First-principles data

| formula | symmetry | system | functional | remark | result |
|---|---|---|---|---|---|
| C | #227 | Ge_C defect, electrically neutral, 1x10^20 defects/cc | r²SCAN + T-matrix and Boltzmann transport | this method missed its lab check | mean phonon-defect scattering rate from the mass change alone (4 THz) 1.5 ns⁻¹; mean phonon-defect scattering rate from the mass change alone (6 THz) 13 ns⁻¹; mean phonon-defect scattering rate from the mass change alone (8 THz) 130 ns⁻¹; mean phonon-defect scattering rate from the mass change alone (12 THz) 240 ns⁻¹; mean phonon-defect scattering rate from the mass change alone (16 THz) 74 ns⁻¹; mean phonon-defect scattering rate from the mass change alone (24 THz) 75 ns⁻¹ |
| zinc-blende GeSi | - | B_Ge defect, ordered structure, -1 charge state, defect concentration 1×10²⁰ cm⁻³, electron-phonon scattering neglected | HSE06 (partly with r²SCAN force constants) + T-matrix and Boltzmann transport | the same calculation in r2SCAN missed its lab check on dopants that give free carriers; the real, disordered material conducts heat much less well | mean phonon-defect scattering rate from the mass change alone (0.5 THz) 0.0067 ns⁻¹; mean phonon-defect scattering rate from the mass change alone (1 THz) 0.11 ns⁻¹; mean phonon-defect scattering rate from the mass change alone (1.5 THz) 0.53 ns⁻¹; mean phonon-defect scattering rate from the mass change alone (2 THz) 1.8 ns⁻¹; mean phonon-defect scattering rate from the mass change alone (3 THz) 14 ns⁻¹; mean phonon-defect scattering rate from the mass change alone (4 THz) 58 ns⁻¹ |
| diamond cubic Si | Fd-3m | Ca on Si's site, charge +1, 1 unpaired electron, Ca relaxed off the site, no free-carrier scattering, 1e20 defects/cm³ | r²SCAN + T-matrix and Boltzmann transport | this method missed its lab check on dopants that give free carriers; leaves out scattering by the defect's spin or reorientation; rough, as its spin state depends on the k-points; rough, as an atom is too loosely held to be harmonic; its structure depends on the supercell's size | mean phonon-defect scattering rate from the mass change alone (1 THz) 0.0049 ns⁻¹; mean phonon-defect scattering rate from the mass change alone (1.5 THz) 0.027 ns⁻¹; mean phonon-defect scattering rate from the mass change alone (2 THz) 0.10 ns⁻¹; mean phonon-defect scattering rate from the mass change alone (3 THz) 0.97 ns⁻¹; mean phonon-defect scattering rate from the mass change alone (4 THz) 6.9 ns⁻¹; mean phonon-defect scattering rate from the mass change alone (6 THz) 7.2 ns⁻¹ |
| beta-N4Si3 | #176 | Al_Si defect, charge state -1, free-carrier scattering neglected, defect concentration 1 × 10²⁰ cm⁻³ | r²SCAN + T-matrix and Boltzmann transport | this method missed its lab check on dopants that give free carriers; this method makes the pure crystal's conductivity far too high | mean phonon-defect scattering rate from the mass change alone (2 THz) 0.00020 ns⁻¹; mean phonon-defect scattering rate from the mass change alone (3 THz) 0.0014 ns⁻¹; mean phonon-defect scattering rate from the mass change alone (4 THz) 0.0034 ns⁻¹; mean phonon-defect scattering rate from the mass change alone (6 THz) 0.023 ns⁻¹; mean phonon-defect scattering rate from the mass change alone (8 THz) 0.086 ns⁻¹; mean phonon-defect scattering rate from the mass change alone (12 THz) 0.12 ns⁻¹ |
| wurtzite AlN | - | In_Al defect, electrically neutral, 1x10^20 defects/cc | PBEsol (partly with r²SCAN force constants) + T-matrix and Boltzmann transport | the same calculation in r2SCAN missed its lab check | mean phonon-defect scattering rate from the mass change alone (2 THz) 2.0 ns⁻¹; mean phonon-defect scattering rate from the mass change alone (3 THz) 19 ns⁻¹; mean phonon-defect scattering rate from the mass change alone (4 THz) 180 ns⁻¹; mean phonon-defect scattering rate from the mass change alone (6 THz) 110 ns⁻¹; mean phonon-defect scattering rate from the mass change alone (8 THz) 65 ns⁻¹; mean phonon-defect scattering rate from the mass change alone (12 THz) 64 ns⁻¹ |
| cubic AsB | #216 | Sb_B defect, electrically neutral, 1x10^20 defects/cc | HSE06 (partly with r²SCAN force constants) + T-matrix and Boltzmann transport | the same calculation in r2SCAN missed its lab check; rough, as its electronic state depends on the k-points; rough, as an atom is too loosely held to be harmonic; the force constants are rough | mean phonon-defect scattering rate from the mass change alone (1.5 THz) 0.60 ns⁻¹; mean phonon-defect scattering rate from the mass change alone (2 THz) 2.5 ns⁻¹; mean phonon-defect scattering rate from the mass change alone (3 THz) 35 ns⁻¹; mean phonon-defect scattering rate from the mass change alone (4 THz) 130 ns⁻¹; mean phonon-defect scattering rate from the mass change alone (6 THz) 37 ns⁻¹; mean phonon-defect scattering rate from the mass change alone (8 THz) 47 ns⁻¹ |
| zinc-blende AlAs | #216 | C_Al defect, 1 × 10²⁰ cm⁻³ neutral defects, each with 1 unpaired spin | r²SCAN + T-matrix and Boltzmann transport | this method missed its lab check; leaves out scattering by the defect's spin or reorientation; the change in the bonds probably reaches beyond the atoms calculated | mean phonon-defect scattering rate from the mass change alone (0.5 THz) 0.00062 ns⁻¹; mean phonon-defect scattering rate from the mass change alone (1 THz) 0.011 ns⁻¹; mean phonon-defect scattering rate from the mass change alone (1.5 THz) 0.062 ns⁻¹; mean phonon-defect scattering rate from the mass change alone (2 THz) 0.26 ns⁻¹; mean phonon-defect scattering rate from the mass change alone (3 THz) 2.6 ns⁻¹; mean phonon-defect scattering rate from the mass change alone (4 THz) 3.7 ns⁻¹ |
| hexagonal GaN | - | Au_Ga defect, 1 × 10^20 defects per cm^3, each with charge +1 and 3 unpaired electrons, no phonon scattering by free carriers | HSE06 (partly with r²SCAN force constants) + T-matrix and Boltzmann transport | the same calculation in r2SCAN missed its lab check on dopants that give free carriers; leaves out scattering by the defect's spin or reorientation; from a small supercell, whose images affect the defect strongly | mean phonon-defect scattering rate from the mass change alone (1 THz) 0.17 ns⁻¹; mean phonon-defect scattering rate from the mass change alone (1.5 THz) 1.1 ns⁻¹; mean phonon-defect scattering rate from the mass change alone (2 THz) 4.9 ns⁻¹; mean phonon-defect scattering rate from the mass change alone (3 THz) 99 ns⁻¹; mean phonon-defect scattering rate from the mass change alone (4 THz) 83 ns⁻¹; mean phonon-defect scattering rate from the mass change alone (6 THz) 34 ns⁻¹ |
| alpha-Ga2O3 | #167 | Mg_Ga defect, charge state -1, free-carrier scattering neglected, defect concentration 1 × 10²⁰ cm⁻³ | PBEsol (partly with r²SCAN force constants) + T-matrix and Boltzmann transport | the same calculation in r2SCAN missed its lab check on dopants that give free carriers | mean phonon-defect scattering rate from the mass change alone (1.5 THz) 0.11 ns⁻¹; mean phonon-defect scattering rate from the mass change alone (2 THz) 0.36 ns⁻¹; mean phonon-defect scattering rate from the mass change alone (3 THz) 2.0 ns⁻¹; mean phonon-defect scattering rate from the mass change alone (4 THz) 10 ns⁻¹; mean phonon-defect scattering rate from the mass change alone (6 THz) 36 ns⁻¹; mean phonon-defect scattering rate from the mass change alone (8 THz) 42 ns⁻¹ |
| zinc-blende AsGa | - | P_Ga defect, q = +1, 1 unpaired spin, defect density 1e20 cm⁻³, without phonon-carrier scattering | HSE06 (partly with r²SCAN force constants) + T-matrix and Boltzmann transport | the same calculation in r2SCAN missed its lab check on dopants that give free carriers; leaves out scattering by the defect's spin or reorientation; from a small supercell, whose images affect the defect strongly | mean phonon-defect scattering rate from the mass change alone (0.5 THz) 0.0032 ns⁻¹; mean phonon-defect scattering rate from the mass change alone (1 THz) 0.057 ns⁻¹; mean phonon-defect scattering rate from the mass change alone (1.5 THz) 0.38 ns⁻¹; mean phonon-defect scattering rate from the mass change alone (2 THz) 2.3 ns⁻¹; mean phonon-defect scattering rate from the mass change alone (3 THz) 18 ns⁻¹; mean phonon-defect scattering rate from the mass change alone (4 THz) 3.6 ns⁻¹ |
| 3C-CSi | #216 | O_C defect, charge state +2, free-carrier scattering neglected, defect concentration 1 × 10²⁰ cm⁻³ | HSE06 (partly with r²SCAN force constants) + T-matrix and Boltzmann transport | the same calculation in r2SCAN missed its lab check on dopants that give free carriers | mean phonon-defect scattering rate from the mass change alone (2 THz) 0.0013 ns⁻¹; mean phonon-defect scattering rate from the mass change alone (3 THz) 0.0070 ns⁻¹; mean phonon-defect scattering rate from the mass change alone (4 THz) 0.024 ns⁻¹; mean phonon-defect scattering rate from the mass change alone (6 THz) 0.15 ns⁻¹; mean phonon-defect scattering rate from the mass change alone (8 THz) 0.69 ns⁻¹; mean phonon-defect scattering rate from the mass change alone (12 THz) 0.90 ns⁻¹ |
| ZnInGaO4 | R3m | P on Zn's site, ordered model, charge +3, no free-carrier scattering, 1e20 defects/cm³ | r²SCAN + T-matrix and Boltzmann transport | this method missed its lab check on dopants that give free carriers; the real, disordered material conducts heat much less well | mean phonon-defect scattering rate from the mass change alone (0.5 THz) 0.0014 ns⁻¹; mean phonon-defect scattering rate from the mass change alone (1 THz) 0.023 ns⁻¹; mean phonon-defect scattering rate from the mass change alone (1.5 THz) 0.12 ns⁻¹; mean phonon-defect scattering rate from the mass change alone (2 THz) 0.45 ns⁻¹; mean phonon-defect scattering rate from the mass change alone (3 THz) 5.5 ns⁻¹; mean phonon-defect scattering rate from the mass change alone (4 THz) 16 ns⁻¹ |
| bixbyite In2O3 | - | N_O defect, 1 × 10²⁰ cm⁻³ neutral defects, each with 1 unpaired spin | r²SCAN + T-matrix and Boltzmann transport | this method missed its lab check; leaves out scattering by the defect's spin or reorientation | mean phonon-defect scattering rate from the mass change alone (0.5 THz) 4.6e-06 ns⁻¹; mean phonon-defect scattering rate from the mass change alone (1 THz) 7e-05 ns⁻¹; mean phonon-defect scattering rate from the mass change alone (1.5 THz) 0.00034 ns⁻¹; mean phonon-defect scattering rate from the mass change alone (2 THz) 0.0010 ns⁻¹; mean phonon-defect scattering rate from the mass change alone (3 THz) 0.0037 ns⁻¹; mean phonon-defect scattering rate from the mass change alone (4 THz) 0.0046 ns⁻¹ |
| zincite (OZn) | - | Sb_Zn defect, charge state +3, free-carrier scattering neglected, defect concentration 1 × 10²⁰ cm⁻³ | r²SCAN + T-matrix and Boltzmann transport | this method missed its lab check on dopants that give free carriers; the change in the bonds probably reaches beyond the atoms calculated; the longest shear waves are probably too slow | mean phonon-defect scattering rate from the mass change alone (0.5 THz) 0.0095 ns⁻¹; mean phonon-defect scattering rate from the mass change alone (1 THz) 0.16 ns⁻¹ |
| zinc-blende AsIn | #216 | O_As defect, charge state +1, free-carrier scattering neglected, defect concentration 1 × 10²⁰ cm⁻³ | r²SCAN + T-matrix and Boltzmann transport | this method missed its lab check on dopants that give free carriers; the host's gap nearly or wholly closes in this functional; rough, as an atom is too loosely held to be harmonic | mean phonon-defect scattering rate from the mass change alone (0.5 THz) 0.016 ns⁻¹; mean phonon-defect scattering rate from the mass change alone (1 THz) 0.34 ns⁻¹; mean phonon-defect scattering rate from the mass change alone (1.5 THz) 3.8 ns⁻¹; mean phonon-defect scattering rate from the mass change alone (2 THz) 7.3 ns⁻¹ |
| zinc-blende GaP | - | Al_Ga defect, electrically neutral, 1x10^20 defects/cc | PBEsol (partly with r²SCAN force constants) + T-matrix and Boltzmann transport | the same calculation in r2SCAN missed its lab check | mean phonon-defect scattering rate from the mass change alone (0.5 THz) 0.0041 ns⁻¹; mean phonon-defect scattering rate from the mass change alone (1 THz) 0.070 ns⁻¹; mean phonon-defect scattering rate from the mass change alone (1.5 THz) 0.40 ns⁻¹; mean phonon-defect scattering rate from the mass change alone (2 THz) 1.7 ns⁻¹; mean phonon-defect scattering rate from the mass change alone (3 THz) 21 ns⁻¹ |
| wurtzite BeO | P63mc | S on O's site, neutral, 1e20 defects/cm³ | PBEsol (partly with r²SCAN force constants) + T-matrix and Boltzmann transport | the same calculation in r2SCAN missed its lab check | mean phonon-defect scattering rate from the mass change alone (3 THz) 0.19 ns⁻¹; mean phonon-defect scattering rate from the mass change alone (4 THz) 0.67 ns⁻¹; mean phonon-defect scattering rate from the mass change alone (6 THz) 5.1 ns⁻¹; mean phonon-defect scattering rate from the mass change alone (8 THz) 31 ns⁻¹; mean phonon-defect scattering rate from the mass change alone (12 THz) 38 ns⁻¹; mean phonon-defect scattering rate from the mass change alone (16 THz) 45 ns⁻¹ |
| AlSb | F-43m | As on Sb's site, neutral, 1e20 defects/cm³ | HSE06 (partly with r²SCAN force constants) + T-matrix and Boltzmann transport | the same calculation in r2SCAN missed its lab check | mean phonon-defect scattering rate from the mass change alone (0.5 THz) 0.0091 ns⁻¹; mean phonon-defect scattering rate from the mass change alone (1 THz) 0.16 ns⁻¹; mean phonon-defect scattering rate from the mass change alone (1.5 THz) 1.2 ns⁻¹; mean phonon-defect scattering rate from the mass change alone (2 THz) 6.4 ns⁻¹; mean phonon-defect scattering rate from the mass change alone (3 THz) 30 ns⁻¹ |
| diamond-cubic Ge | Fd-3m | Y on Ge's site, charge +1, Y relaxed off the site, no free-carrier scattering, 1e20 defects/cm³ | r²SCAN + T-matrix and Boltzmann transport | this method missed its lab check on dopants that give free carriers; rough, as an atom is too loosely held to be harmonic; sensitive to a small gap between the defect's levels | mean phonon-defect scattering rate from the mass change alone (0.5 THz) 0.00056 ns⁻¹; mean phonon-defect scattering rate from the mass change alone (1 THz) 0.010 ns⁻¹; mean phonon-defect scattering rate from the mass change alone (1.5 THz) 0.079 ns⁻¹; mean phonon-defect scattering rate from the mass change alone (2 THz) 0.73 ns⁻¹; mean phonon-defect scattering rate from the mass change alone (3 THz) 1.4 ns⁻¹; mean phonon-defect scattering rate from the mass change alone (4 THz) 0.55 ns⁻¹ |
| zinc-blende BP | - | Sn_P defect, charge state -1, free-carrier scattering neglected, defect concentration 1 × 10²⁰ cm⁻³ | PBEsol (partly with r²SCAN force constants) + T-matrix and Boltzmann transport | the same calculation in r2SCAN missed its lab check on dopants that give free carriers | mean phonon-defect scattering rate from the mass change alone (1.5 THz) 0.36 ns⁻¹; mean phonon-defect scattering rate from the mass change alone (2 THz) 1.4 ns⁻¹; mean phonon-defect scattering rate from the mass change alone (3 THz) 13 ns⁻¹; mean phonon-defect scattering rate from the mass change alone (4 THz) 130 ns⁻¹; mean phonon-defect scattering rate from the mass change alone (6 THz) 120 ns⁻¹; mean phonon-defect scattering rate from the mass change alone (8 THz) 72 ns⁻¹ |
| wurtzite InN | - | O_N defect, charge state +1, free-carrier scattering neglected, defect concentration 1 × 10²⁰ cm⁻³ | HSE06 (partly with r²SCAN force constants) + T-matrix and Boltzmann transport | the same calculation in r2SCAN missed its lab check on dopants that give free carriers | mean phonon-defect scattering rate from the mass change alone (0.5 THz) 5.3e-06 ns⁻¹; mean phonon-defect scattering rate from the mass change alone (1 THz) 8.2e-05 ns⁻¹; mean phonon-defect scattering rate from the mass change alone (1.5 THz) 0.00040 ns⁻¹; mean phonon-defect scattering rate from the mass change alone (2 THz) 0.0013 ns⁻¹; mean phonon-defect scattering rate from the mass change alone (3 THz) 0.0099 ns⁻¹; mean phonon-defect scattering rate from the mass change alone (4 THz) 0.0071 ns⁻¹ |
| monoclinic HfO2 | P21/c | H on O's site, threefold O site, charge +1, no free-carrier scattering, 1e20 defects/cm³ | HSE06 (partly with r²SCAN force constants) + T-matrix and Boltzmann transport | the same calculation in r2SCAN missed its lab check on dopants that give free carriers; the host's anharmonic force constants fit less well than usual | mean phonon-defect scattering rate from the mass change alone (1.5 THz) 0.0078 ns⁻¹; mean phonon-defect scattering rate from the mass change alone (2 THz) 0.022 ns⁻¹; mean phonon-defect scattering rate from the mass change alone (3 THz) 0.097 ns⁻¹; mean phonon-defect scattering rate from the mass change alone (4 THz) 0.49 ns⁻¹; mean phonon-defect scattering rate from the mass change alone (6 THz) 6.7 ns⁻¹; mean phonon-defect scattering rate from the mass change alone (8 THz) 24 ns⁻¹ |
| rutile O2Sn | #136 | Ga_Sn defect, charge state -1, free-carrier scattering neglected, defect concentration 1 × 10²⁰ cm⁻³ | HSE06 (partly with r²SCAN force constants) + T-matrix and Boltzmann transport | the same calculation in r2SCAN missed its lab check on dopants that give free carriers | mean phonon-defect scattering rate from the mass change alone (1.5 THz) 0.13 ns⁻¹; mean phonon-defect scattering rate from the mass change alone (2 THz) 0.45 ns⁻¹; mean phonon-defect scattering rate from the mass change alone (3 THz) 3.0 ns⁻¹; mean phonon-defect scattering rate from the mass change alone (4 THz) 17 ns⁻¹; mean phonon-defect scattering rate from the mass change alone (6 THz) 31 ns⁻¹; mean phonon-defect scattering rate from the mass change alone (8 THz) 22 ns⁻¹ |
| BN | #216 | Sb_B defect, charge state +2, free-carrier scattering neglected, defect concentration 1 × 10²⁰ cm⁻³ | PBEsol (partly with r²SCAN force constants) + T-matrix and Boltzmann transport | the same calculation in r2SCAN missed its lab check on dopants that give free carriers; from a small supercell, whose images affect the defect strongly | mean phonon-defect scattering rate from the mass change alone (3 THz) 3.0 ns⁻¹; mean phonon-defect scattering rate from the mass change alone (4 THz) 16 ns⁻¹; mean phonon-defect scattering rate from the mass change alone (6 THz) 700 ns⁻¹; mean phonon-defect scattering rate from the mass change alone (8 THz) 230 ns⁻¹; mean phonon-defect scattering rate from the mass change alone (12 THz) 64 ns⁻¹; mean phonon-defect scattering rate from the mass change alone (16 THz) 60 ns⁻¹ |
| alpha-Al2O3 | R-3c | As on Al's site, charge -2, As relaxed off the site, no free-carrier scattering, 1e20 defects/cm³ | HSE06 (partly with r²SCAN force constants) + T-matrix and Boltzmann transport | the same calculation in r2SCAN missed its lab check on dopants that give free carriers | mean phonon-defect scattering rate from the mass change alone (2 THz) 0.27 ns⁻¹; mean phonon-defect scattering rate from the mass change alone (3 THz) 1.9 ns⁻¹; mean phonon-defect scattering rate from the mass change alone (4 THz) 9.8 ns⁻¹; mean phonon-defect scattering rate from the mass change alone (6 THz) 160 ns⁻¹; mean phonon-defect scattering rate from the mass change alone (8 THz) 84 ns⁻¹; mean phonon-defect scattering rate from the mass change alone (12 THz) 38 ns⁻¹ |